DFT (r2SCAN) run on amorphous InGaZnO4 generated with a cooling rate of 270 K/ps, O atom (bonded to 1 In and 2 Zn; 2.55 Å from the defect) at an O vacancy holding one H (charge -1; as H on metal; the missing O was bonded to 1 In, 1 Ga and 2 Zn; nearest metals Zn at 1.7 Å, Zn at 1.8 Å, Ga at 1.8 Å, In at 2.6 Å and Zn at 3.3 Å) (remark: not checked against measurements; a learned potential made the glass; it may ionize in a larger cell; metals trap two of the electrons, and in HSE06 such forms are almost never as stable as charge +1; without the cell's charged background, about 0.2 eV higher per unit of positive charge; with the core hole its sign may differ) finished: O 1s BE shift (initial state only) vs. mean O BE of the defect-free film = -0.71 eV, initial-state O 1s core-level binding energy shift relative to the same atom in the defect-free structure = -0.26 eV